First-principles data

1. tetragonal Cu3Ni5Ru [I-4m2, no. 119]: DFT (r2SCAN) density of states within about 0.2 eV of the Fermi level 1.093 states/eV per atom, spin polarisation near the Fermi level -68.34 %, largest spin moment on one atom 1.658 μB
2. orthorhombic Al3CuPtRh [Pmm2, no. 25]: DFT (PBEsol) formation energy -0.26 eV/atom
3. B4N2PSb [Cm], -1% biaxial strain in the (100) plane: GFN1-xTB (tight binding) density of states within about 0.2 eV of the Fermi level 0.091 states/eV per atom, energy relative to the unstrained cell 2.700 meV/atom, mean in-plane stress, positive in tension -3.982 GPa
4. Ti2MoGe6 [C222], +1% biaxial strain in the (001) plane: DFT (r2SCAN) lattice constant a 4.940 Å, lattice constant b 8.573 Å, lattice constant c 6.687 Å, density 7.359 g/cm³, mean distance to the nearest neighbour 2.635 Å, shortest distance from Mo to its first shell of neighbours 2.649 Å
5. trigonal GaGePSe [P3m1, no. 156]: rev-vdW-DF2 volume 23.3 Å³/atom
6. rhombohedral Ga2S2Te [R-3m, no. 166]: DFT-LDA volume 20.5 Å³/atom
7. monoclinic HfO5PbSi [C2/c, no. 15], -0.75% (100) biaxial strain: DFT (r2SCAN) lattice constant a 6.929 Å, lattice constant b 9.134 Å, lattice constant c 7.437 Å, density 7.647 g/cm³, mean distance to the nearest neighbour 1.811 Å, shortest distance from O to its first shell of neighbours 1.637 Å
8. orthorhombic Cd3PbSeTe3 [Pmm2, no. 25], +1% (001) biaxial strain: HLE17 calculated smallest direct gap 2.049 eV
9. BaIrPb [P4/nmm], at 8 GPa: DFT (PBEsol) calculated band gap 0.00 eV
10. triclinic Br4SW [P-1, no. 2], at p = 1 GPa: HSE06+D3 longest distance from Br to its first shell of neighbours 2.501 Å, change in volume -13.34 %
11. orthorhombic F6NO2Sb [Cmmm, no. 65]: DFT-LDA (remark: doubtful) hole mass (harmonic mean over directions) 4.365 m_e
12. orthorhombic NpPt [Cmcm, no. 63]: DFT (PBEsol) (remark: without LO-TO splitting) highest zone-center phonon 132 cm-1
13. LuInO3 [Cmc21]: r2SCAN+D3(BJ) calculated smallest direct gap 2.022 eV
14. orthorhombic C2CuN3 [Cmcm, no. 63], +1.2% [001]/[100] shear strain: rev-vdW-DF2 (remark: doubtful) hole mass (harmonic mean over directions) 1.091 m_e
15. orthorhombic TaW2 [Cmmm, no. 65]: DFT (PBEsol) density of states within about 0.2 eV of the Fermi level 0.425 states/eV per atom
16. orthorhombic Mo6NbTa5 [Immm, no. 71], at p = 9 GPa: r2SCAN+SOC density of states within about 0.4 eV of the Fermi level 0.665 states/eV per atom